Computed values

formula  symmetry  system  functional  remark  total magnetic moment per atom [μB/atom]  observed
CuEr₂BaO₅  Immm, #71  -  PBEsol  doubtful: a reported test of magnetic order or of stability may not show what is said of it  0.67  -
HoKSe2  R-3m  -  r2SCAN  -  1.00  -
Ga₃PtCo₂  P4/mmm, #123  on the lattice of Ru2PtGa3  LDA  -  0.19  -
Ni₂UB₂C  I4/mmm, #139  -  LDA (VWN)  -  0.00  -
Mn2Fe3Al4  P-3m1  at 12 GPa  PBEsol+SOC  -  0.64  -
Fe2Pd6Au  Fmmm  spins ferromagnetic  PBEsol  -  0.89  -
Al₂MgCo₄Mn  Pmmm, #47  -  r²SCAN+rVV10  doubtful  0.51  -
Cu₃Ti₂  Cmcm, #63  +3% shear strain between [001] and [100]  r2SCAN  -  0.29  -
IrCo  P3m1, #156  -  r2SCAN  -  1.07  -
TiGe  P6̄m2, #187  on the lattice of SnGe  LDA  -  0.33  -
AuUCsTe₃  Cmcm, #63  -  v2-sregTM  -  0.33  -
CuAg₄Co₃  P2/m, #10  -  MS0  -  0.76  -
MnB₂  P6/mmm, #191  -  MS0  -  0.00  saturation moment per atom 0.0633 μB (AlB2 type)
MnK₂CsO₄  I4̄2m, #121  -  LDA+U  -  0.25  -
Ir₄MnNd₂As₃  P4̄m2, #115  -  PBEsol  -  0.87  -
TaFeBa₂O₆  P4/mmm, #123  on the lattice of Sr2FeTaO6  PBEsol  -  0.36  -
Pt4AuNi5  P4/mmm  -  PBEsol  -  0.44  -
CrS₂  P3̄m1, #164  -  OFR2  -  0.70  -
ZnPd₂Mn  Fm3̄m, #225  -  TM  -  1.10  -
V₂MgO₅  Cmcm, #63  -  B1WC  -  0.25  -
KUCuTe3  Cmcm  -  PBEsol  -  0.33  -
Na2PdNiO4  P2/m  spins up-up-down  LDA  -  0.07  -
NiRh₅  P3̄m1, #164  -  r2SCAN  -  0.22  -
MoLuO₄  I4₁/amd, #141  -  r2SCAN  -  0.17  -
Ti₂EuLaO₆  P4/mmm, #123  -  PBEsol  -  0.68  -
CoCu5  Cmmm  at 5 GPa  WC  -  0.19  -
Pt₇Mn  I4/mmm, #139  on the lattice of TiPt7  PBEsol  -  0.58  -
FeCo2NiPd  P-1  P-1 order with 80% unlike pairs  PBEsol  -  1.38  -
Fe₈PtPdCo₂  C2/m, #12  -  LDA  -  2.05  -
FePd8Cu2  C2/m  +2% biaxial strain in the (001) plane, other dimensions held  PBEsol  -  0.47  -
cubic perovskite NiAgF₃  Pm3̄m, #221  -  r2SCAN  -  0.00  -
Al₅Mn₂Sc  I4/mmm, #139  -  PBEsol+SOC  -  0.00  -